1. OH-terminated α-cristobalite SiO2(101) bearing 4.9 single Si–OH groups per square nanometer, Hf atom (in C8H19HfN2; bonded to 2 N and C, and to 2 O of the surface) of the adsorbed product of the step O-Hf(NEt2)3* → O-Hf(NEt2)(NEtCHMe)* + HNEt2 (earlier: Hf(NEt2)4 binds at O-H and loses NEt2 as HNEt2), adsorbate coverage of 0.61 per nm²: HSE06 ΔSCF on r2SCAN+rVV10 geometries (remark: its lab check passed, but had no case like this; its calibration, in a metal, may not carry over; the product may have lower forms; less sure for a transition metal in a compound) Hf 4f7/2 XPS peak position on a binding-energy scale zeroed at the adsorbate-free surface's vacuum level and calibrated with one measured line 20.70 eV
2. bare monoclinic HfO2(001), surface Hf atom (bonded to 4 O, and to S of the adsorbate; 0.8 Å below the adsorbate-free surface's top heavy atom) beside reacted H2S (split into SH (on Hf) and H (on O)), coverage 0.95 per nm²: HSE06 ΔSCF on r2SCAN+rVV10 geometries (remark: its lab check passed, but had no case like this; the surface is metastable, as it has a lower form; its calibration, in a metal, may not carry over; other products may be lower; less sure for a transition metal in a compound) Hf 4f7/2 XPS peak position on a binding-energy scale zeroed at the adsorbate-free surface's vacuum level and calibrated with one measured line 21.88 eV